Calculations on the (10-11) surface of MgRh2Bi4 in R-3m (11.6 Å film) with rev-vdW-DF2 (remark: doubtful) yield a density of states within about 0.2 eV of the Fermi level of 0.706 states/eV per atom. With r2SCAN meta-GGA, we obtain for Nb$_{4}$V$_{2}$C$_{3}$ (10-10) in P31m (4.6 Å thick) a surface energy of 3.1 J/m2. With r2SCAN meta-GGA, we obtain for As$_{Te}$ in LaYO$_{2}$Te in I4mm (site fraction 1/5) a net spin moment of the cell of 1 μB. With r2SCAN+SOC, we obtain for La$_{2}$AuAl$_{6}$Ge$_{4}$ in R-3m (remark: doubtful: it includes the strain energy of another functional's geometry) an energy of formation of -0.6 eV/atom. Calculations on the (11-20) surface of ZrCuSn in P-6m2 (8.8 Å film) with r2SCAN meta-GGA yield a work function of 4.3 eV. Calculations on the (010) surface of In2AlBSb4 in Cm (4.3 Å film) with DFT (PBEsol) yield an ionization energy of 5.0 eV. With r2SCAN meta-GGA, we obtain for I$_{Te}$ (site 1 of 2) in Zn$_{4}$S$_{2}$SeTe in P3m1 (site fraction 1/8) a lattice constant a of 4.001 Å, a lattice constant c of 26.25 Å, a mean distance from the doped site to its 4 nearest neighbours of 2.810 Å and a change in volume per atom of 0.950 %. With r2SCAN-L, we obtain for a neutral Ni vacancy in Hf2NiSi3 in Fmmm (36-atom cell, from the pure elements) (remark: doubtful: it includes the strain energy of another functional's geometry) a defect formation energy of 1.2 eV. Calculations on Hf$_{2}$N$_{2}$Se in Immm with r2SCAN meta-GGA yield a calculated smallest direct gap of 2.374 eV. Calculations on Pb$_{2}$CdSTe$_{2}$ (11-20) in P-3m1 (6.5 Å thick) with HSEsol yield a calculated smallest direct gap of 1.222 eV. Calculations on PdCoSb$_{4}$ in P2$_{1}$/c with HSE06 hybrid DFT yield a density of states within about 0.4 eV of the Fermi level of 0.303 states/eV per atom. Calculations on tetragonal B2 Mn2 Y1 (100) in I4/mmm (3.4 Å thin film) with DFT (PBEsol) yield a work function of 3.1 eV. Calculations on the (10-11) surface of La2Pd6Sn in P-3m1 (15.4 Å film) with PET-OMAD-S (machine-learned potential) yield a surface energy of 1.2 J/m2. With DFT (PBEsol), we obtain for Co$_{Ni}$ (site 1 of 5) in Ni$_{12}$AgSn$_{3}$ in P4/mmm (x_Co = 4.17%) a lattice constant a of 3.673 Å, a lattice constant c of 14.62 Å, a mean distance from the doped site to its 12 nearest neighbours of 2.571 Å and a change in volume per atom of 0.111 %. With DFT (PBEsol), we obtain for Br substituting for Se in MgHg3Se4 in P-43m (1 in 16) a calculated gap between filled and empty levels of 0.000 eV. Calculations on Cu$_{2}$C$_{2}$N$_{2}$TeS in Pm with HSE06 hybrid DFT yield a volume of 21 Å³/atom. Calculations on Mg$_{4}$Ag$_{5}$Zn (110) in P4/mmm (9.2 Å thick) with OFR2 yield a work function of 4.1 eV. Calculations on a N substitutional on O (N_O) (site 1 of 4) in orthorhombic I2 O7 Ti1 in Cmc2_1 (on 1 of 28 sublattice sites) with HSE06 hybrid DFT yield a calculated gap between filled and empty levels of 1.439 eV, a net spin moment of the cell of 1 μB and a largest spin moment on one atom of 0.553 μB. With DFT-LDA, we obtain for Si substituting for As (next to 6 Hf) in HfTiAsP in P-6m2 (12.5% Si) a density of states within about 0.4 eV of the Fermi level of 0.382 states/eV per atom. With DFT (PBEsol), we obtain for InAuNiSn (010) in C2/m (10.3 Å thick) a surface energy of 1.1 J/m2. With HSE12s, we obtain for Sr$_{2}$Mg$_{6}$Zn$_{3}$ (10-10) in P-62m (22.1 Å thick) (remark: doubtful: it includes the strain energy of another functional's geometry) a surface energy of 0.6 J/m2. With MACE-MPA-0 (machine-learned potential), we obtain for the (010) surface of HgZn3Te4 in Cm (6.5 Å film) a surface energy of 0.2 J/m2. Calculations on Mo$_{3}$VS$_{3}$Te$_{5}$ in P1 with r2SCAN+rVV10 yield a density of states within about 0.4 eV of the Fermi level of 0.312 states/eV per atom. Calculations on a Zr-for-Hg substitution in stannite Cu2HgSnTe4 (on 1 of 4 sublattice sites) with r2SCAN meta-GGA yield a substitution energy of -0.7 eV.